DFT results

α-cristobalite SiO₂(101) with a single-silanol density of 4.9 nm⁻², reaction O-SiMe2(NMe2)* + O → O-SiOMe(NMe2)* + Me (ligand's substitution by a radical; following O-H* + SiMe2(NMe2)2 → O-SiMe2(NMe2)* + HNMe2; the grafted Si is bonded to one O of the surface), 1.63 nm² supercell by RPBE//r2SCAN+rVV10 (remark: not checked against measurements) -> reaction energy after byproduct desorption, relative to the separated reactants -2.09 eV
rhenium in P6₃/mmc, no. 194, freestanding 0.72 nm thick membrane with (101̄0) surface orientation, made, 6 atomic layers, Re termination top and bottom, bulk-truncated d12 = 0.80 Å by RPBE on rescaled r2SCAN geometries (remark: not checked against measurements) -> excess energy with respect to bulk at 0 K 0.717 eV per atom, excess energy per unit nominal surface area at 0 K 2.75 J/m2
the aqueous equilibrium [Sc(C6H6O7)(H2O)4]⁺ ⇌ [Sc(C6H5O7)(H2O)4] + H⁺, ligand, in any protonation state: citrate by r2SCAN-D4/SMD//B3LYP-D4 with no outer waters and a literature proton hydration energy (remark: the same calculation in ωB97M-V/SMD missed its lab check; the method's mean absolute error on like measurements is 4.0 log units) -> pKa (25 °C) 0.4
decomposition of CH₃CH(CH₃)OH* to CH₃C(CH₃)OH* + H* over Rh(111) in the presence of coadsorbed cyclopentadienyl (Cp) at 1.9 nm⁻², surface cell area 1.57 nm² by rev-vdW-DF2 (remark: this method missed its lab check on clean surfaces' barriers; the clean surface's cell may differ in width) -> difference in gas-referenced transition-state energy between the covered and clean surfaces (covered − clean) 0.13 eV
the gas-phase protolysis MgCp2 + N2H4 → Mg(NH2NH)Cp + CpH by transition-state theory with Eckart tunneling on PBE0-D3(BJ)//ωB97X-D3(BJ) (remark: the same calculation in ωB97M-V missed its lab check on rates) -> log10 k_HPL at 100 °C (k in cm³/molecule/s) -22.6, log10 k_HPL at 200 °C (k in cm³/molecule/s) -20.7, log10 k_HPL at 300 °C (k in cm³/molecule/s) -19.4, log10 k_HPL at 400 °C (k in cm³/molecule/s) -18.4
Cl at the Ru(0001)/Ta-terminated WC-type TaN(0001) coincidence interface, solute on an Ru site 0.8 Å from the interface, one per 1.01 nm², 16:13 cell match, 13.9° rotation, TaN strain 2.2% and 2.2% by DFT (r2SCAN) (remark: not checked against measurements; an idealized interface, with no sites tried inside the TaN) -> energy change on moving the solute from a substitutional site in bulk Ru to the segregation site -1.04 eV
PbSnSeTe in SnS-type monolayer form, Sn and Te up, Pb and Se down, structural relaxation initialized in a polar state by DFT (PBEsol) (remark: not checked against measurements; it has no polar well) -> E_VBM − E_vac (top side) -4.183 eV
tantalum nitride in P6̄m2, no. 187, tantalum-site chromium by PBEsol on r2SCAN geometries -> Cr magnetic moment 0.93 μ_B
amorphous oxide with a metal composition of In:Ga:Zn = 1:4:1, O atom (neighbours Ga at 1.85 Å (which has 4 O), Ga at 1.87 Å (4 O), Ga at 1.91 Å (5 O); 2.41 Å from the defect) at an O vacancy (charge +2; the missing O was bonded to 1 In and 3 Ga; nearest metals Ga at 2.1 Å, Ga at 2.2 Å, Ga at 2.3 Å, In at 2.5 Å and Ga at 3.1 Å) by r2SCAN with a full core hole (remark: such values missed their lab check; a learned potential made the glass; includes a lasting rearrangement of the glass) -> change in oxygen K-edge X-ray absorption onset energy from that of the same atom without the defect 0.14 eV, change in oxygen K-edge X-ray absorption centroid energy from that of the same atom without the defect -0.24 eV
a single Zr adatom at a close-packed step of Al(100) by r2SCAN+rVV10 (remark: this method missed its lab check on barriers; the adatom is metastable, as it's lower once it enters or rearranges the surface; it may sink or react before it hops) -> step-edge diffusion barrier (hopping along the step's foot) 0.225 eV, step-descent barrier by hopping, from the upper step edge 1.755 eV, activation energy for step descent via the exchange mechanism, starting at the upper edge 0.136 eV
strontium oxide in Fm3̄m, no. 225, cleavage fracture on (211) planes, cleavage across an interplanar gap of 1.05 Å, exposing Sr and O atoms on each side by DFT (r2SCAN) -> energy per unit area to pull the two half-crystals rigidly apart by 0.15 Å 0.070 J/m2, energy per unit area to pull the two half-crystals rigidly apart by 0.3 Å 0.251 J/m2, energy per unit area to pull the two half-crystals rigidly apart by 0.45 Å 0.510 J/m2, energy per unit area to pull the two half-crystals rigidly apart by 0.6 Å 0.817 J/m2, energy per unit area to pull the two half-crystals rigidly apart by 0.8 Å 1.266 J/m2, energy per unit area to pull the two half-crystals rigidly apart by 0.87 Å 1.427 J/m2
rutile titanium dioxide, titanium-site platinum, M_tot = 2 μ_B at q = +2, M_tot = 1 μ_B at q = +1 by DFT (r2SCAN) (remark: the spin is unsure; depends on the cell's size; such barriers missed their lab check, and real ones can be far lower) -> classical thermal barrier for electron capture from the 1D configuration-coordinate model, starting charge state +2 1.07 eV
precursor complex for gas-phase protolysis, VOCl₃ + (CH₃)₃CNH₂ → VO((CH₃)₃CNH)Cl₂ + HCl, 2S+1 = 1 by ωB97X-D3(BJ) -> entropy change from the isolated reactants at 298 K and 1 bar -183.3 J/(mol K), Hirshfeld group charge Q of the atoms originating from the first reactant -0.29 e
molybdenum phosphide in P6̄m2, no. 187, (0001) facet, WC-type structure, 15.9 Å slab, cut between atomic planes 1.59 Å apart, with P outermost on one side and Mo on the other, reconstructed in a cell of 6.47 × 6.47 Å at 60° by DFT (r2SCAN) -> workfunction (on the side cut with P outermost) 5.7 eV, workfunction (on the side cut with Mo outermost) 4.8 eV
single Fe adatom at a densely packed step edge of V(110) by RPBE (remark: the adatom is metastable, as it's lower once it enters or rearranges the surface; functionals disagree on its spin) -> step attachment energy at the ascending step edge, relative to the terrace (negative if bound to the step) -0.505 eV
baddeleyite-type hafnia, complex of hafnium-site tin and oxygen-site sulfur, charge +4, at a 3-fold site of O, C1 symmetry, local vibrational mode: the 2nd highest of 2, mainly a stretch of O-S by DFT (r2SCAN) (remark: its lab check passed, but had no case like this) -> harmonic vibrational wavenumber 870 cm^-1, harmonic LVM frequency with the defect's S as S-34 instead of S-32 863 cm^-1, ω_harm (¹⁶O→¹⁸O, one O at 1.59 Å from defect S) 839 cm^-1
ligand exchange between [Hf(HPO₄)(OH)₄(H₂O)]²⁻ and H₃PO₄ in water (yielding [Hf(HPO₄)(H₂PO₄)(OH)₃(H₂O)]²⁻ + H₂O), ligand, in any protonation state: phosphate by ωB97M-V/C-PCM//B3LYP-D4 with no outer waters (remark: not checked against measurements, and ωB97M-V/SMD's mean absolute error on binding constants is 9.3 log units) -> log K at 25 °C 14.9
a 4-atom W cluster on bare β-Si3N4(0001), lowest form found, unreacted with the surface by DFT (PBEsol) (remark: the same calculation in r2SCAN+rVV10 missed its lab check; the intact adatom is only metastable; the surface is metastable, as it has a lower form) -> average adatom–adatom binding energy per atom of the cluster, isolated-adatom reference (positive = attractive) 0.05 eV, binding energy of one atom to the rest of the adsorbed cluster, relative to an isolated adatom (positive if bound) -0.37 eV
the reaction Al(C2H5)(acac)* → Al(C2H5)* + acac* on Al-terminated NiAl(100), acac: acetylacetonate by harmonic transition-state theory on optB88-vdW//rev-vdW-DF2 (remark: the same calculation in rev-vdW-DF2 missed its lab check on barriers; the saddle has no imaginary mode on a rigid slab) -> 200 °C forward rate constant, log10(k/s⁻¹) 2.6, 300 °C forward rate constant, log10(k/s⁻¹) 4.6, 400 °C forward rate constant, log10(k/s⁻¹) 6.0, log10 of the reverse rate constant in s⁻¹ at 300 °C, per site at unit coverages 5.0
polar orthorhombic (Pca21) ZrO₂ with Ce on 12.5% of the cation sites, (001) film under -2% biaxial strain, one quasirandom Zr₂₈Ce₄O₆₄ supercell, lowest of the unconstrained polarization-reversal paths found, 32 f.u. reversed by DFT (PBEsol) (remark: not checked against measurements) -> energy barrier for polarization reversal 15.1 meV per formula unit
the aqueous cleavage of the Si-O bond of Si(OSiH3)3-OH (a cluster model of SiO2) by H3PO4 with H3O⁺, 3 further explicit waters, etchant at 1 mol/L, its parts already together, associative path by ωB97M-V/SMD//B3LYP-D4 (remark: this method missed its lab check; the change with temperature is unreliable) -> Gibbs free energy barrier at 80 °C (largest rise from the reactants or any preceding minimum) 80.1 kJ mol⁻¹, log₁₀(k_TST/s⁻¹) per bond (80 °C, [preassociated etchant] = 1 M) 1.0, Gibbs free energy barrier at 160 °C (largest rise from the reactants or any preceding minimum) 98.0 kJ mol⁻¹, log₁₀(k_TST/s⁻¹) per bond (160 °C, [preassociated etchant] = 1 M) 1.1
niobium in Im3̄m, no. 229, substitutional S on the Nb site at the 1/2⟨111⟩ edge dislocation, b = 1/2⟨111⟩, line direction ⟨112⟩, slip plane (110), defect spacing of 8.0 Å along the line by DFT (PBEsol) -> S nearest-neighbour distance at the dislocation core 2.44 angstrom, q_Löwdin(S) at the dislocation core 0.00 e, core-centre distance of the minimum-energy site 1.0 angstrom, excess Voronoi volume of its most stable site in the clean dislocation core -3.1 %
AlN in P63mc, cleavage on the (10-11) plane, wurtzite structure, cut between atomic planes 0.39 Å apart, with Al outermost on both sides by DFT (r2SCAN) -> tensile stress across the cleavage plane when rigidly opened by 1.4 Å 36.4 GPa, tensile stress across the cleavage plane when rigidly opened by 1.9 Å 18.4 GPa, tensile stress across the cleavage plane when rigidly opened by 2.6 Å 4.28 GPa, tensile stress across the cleavage plane when rigidly opened by 3.6 Å 0.99 GPa
nickel disilicide in Fm3̄m, no. 225, Ge impurity, chemical potentials bounded by the elemental phases or spontaneous vacancy formation, competing compounds not considered by optB86b-vdW on r2SCAN geometries (remark: not checked against measurements) -> Q_int (equilibrium, Ni-rich, from the most stable site) 5.08 eV, Q_int (equilibrium, Si-rich, from the most stable site) 4.59 eV
the reactant complex of the gas-phase abstraction Hf(CH3O)4 + CH3 → Hf(CH3O)3(HCHO) + CH4, doublet by r2SCAN-D4//ωB97X-D3(BJ) (remark: not checked against measurements) -> ΔH_298 with respect to the isolated reactants -9.6 kJ mol⁻¹
molecular O₂ at an interstitial site in a-In-Zn-O (In:Zn atomic ratio 2:1), EF at the CBM, relative to O₂ gas by DD-PBE0 (remark: a learned potential made the glass; not checked against measurements, and a related check on crystals missed; without dispersion) -> site-to-site spread (1σ) in formation energy next to voids for charge state 0 0.33 eV
rutile germania in P4₂/mnm, no. 136, complex of oxygen-site nitrogen and oxygen-site fluorine, charge +1, spin 1/2, about C2v symmetry, nucleus: O with 3 Ge at 1.88 to 1.92 Å, 2.7 Å from the atom with the most spin, mean of 4 alike by r2SCAN on HSE06 geometries -> ¹⁷O nuclear quadrupole coupling e²Qq/h 7.48 MHz, Voronoi spin population of the atom 0.013 electrons
c-silicon, complex of a substitutional carbon atom and a substitutional bismuth atom, most favourable atomic arrangement for each defect charge by hybrid DFT (HSE06) -> lowest eigenvalue of the elastic dipole tensor in charge state 0 (positive for lattice expansion) -7.9 eV, median of the three elastic dipole tensor eigenvalues for the defect with charge 0 (positive when the crystal tends to expand) -7.9 eV, elastic dipole tensor, max. principal value (q = 0, > 0 for expansion) 3.8 eV
gas-phase protolysis Sc(MeCp)3 + HCOOH → Sc(HCOO)(MeCp)2 + MeCpH, MeCpH: 1-methylcyclopentadiene by ωB97M-V//ωB97X-D3(BJ) (remark: this method missed its lab check on transition metals' reaction enthalpies) -> ΔH of reaction at 298 K -136.8 kJ mol⁻¹, Gibbs free energy change for the reaction at 100 °C and 1 bar -141.4 kJ mol⁻¹, Gibbs free energy change for the reaction at 200 °C and 1 bar -143.4 kJ mol⁻¹, Gibbs free energy change for the reaction at 300 °C and 1 bar -145.6 kJ mol⁻¹, Gibbs free energy change for the reaction at 400 °C and 1 bar -147.8 kJ mol⁻¹
hafnium nitride in Fm3̄m, no. 225, pure shear stress on the (111) plane in the [112̄] direction by DFT (r2SCAN) -> length of the most stretched Hf–N bond at 0% shear strain 2.261 angstrom, length of the most stretched Hf–N bond at 1.4% shear strain 2.267 angstrom, length of the most stretched Hf–N bond at 3.5% shear strain 2.277 angstrom, length of the most stretched Hf–N bond at 7% shear strain 2.295 angstrom, length of the most stretched Hf–N bond at 10.5% shear strain 2.316 angstrom, length of the most stretched Hf–N bond at 14% shear strain 2.339 angstrom
entrance complex for the Ta(CH₂)(CH₃)₂Cl₂ + HCl abstraction channel of the gas-phase Cl + Ta(CH₃)₃Cl₂ reaction, multiplicity: doublet by ωB97M-V//ωB97X-D3(BJ) (remark: not checked against measurements) -> ΔH_298 with respect to the isolated reactants -27.5 kJ mol⁻¹
SiF₃–OSi(OH)₃ + H2O (aqueous Si–O cleavage, SiO₂ cluster model), +4 explicit H2O, pure H2O, associative by r2SCAN-D4/SMD//B3LYP-D4 (remark: this method missed its lab check) -> Gibbs free energy barrier at 25 °C (largest rise from the reactants or any preceding minimum) 38.8 kJ mol⁻¹, log10 of the per-bond transition state theory rate in s⁻¹ at 25 °C in pure H2O 6.0